Simulation summary

hexagonal Ca₅P₃ (No. 193) was studied in r²SCAN, where its fractional change in magnetic moment per fractional change in volume equals -0.13 and its incompressibility K equals 46.0 GPa.
Within r2SCAN+rVV10, tetragonal SrYBi (No. 139) is found to have a fractional change in magnetic moment per fractional change in volume of -0.33 and an incompressibility K of 38.8 GPa.
Within r2SCAN+rVV10, monoclinic VAsTe₄ (No. 12) is found to have a fractional change in magnetic moment per fractional change in volume of 0.33 and an incompressibility K of 26.4 GPa.
triclinic CuMn₂(PO₄)₃ (No. 2) was studied in r2SCAN+U, where its fractional change in magnetic moment per fractional change in volume equals 0.11 and its incompressibility K equals 76.6 GPa.
Within r²SCAN, orthorhombic HfMn₆Al₆ (No. 44) is found to have a fractional change in magnetic moment per fractional change in volume of 1.19 and an incompressibility K of 101 GPa.
Within r²SCAN, Cu4MnTe4 (I-42m) is found to have a fractional change in magnetic moment per fractional change in volume of 0.56 and an incompressibility K of 56.0 GPa.
Within r²SCAN, orthorhombic GdPd₂Ge (No. 62) is found to have a fractional change in magnetic moment per fractional change in volume of 0.01 and an incompressibility K of 122 GPa.
Within r²SCAN, tetragonal ZrCr₂ (No. 141) is found to have a fractional change in magnetic moment per fractional change in volume of 1.87 and an incompressibility K of 83.9 GPa. Measurements on ZrCr2 (C15, Fd-3m) find a bulk modulus of 162 GPa.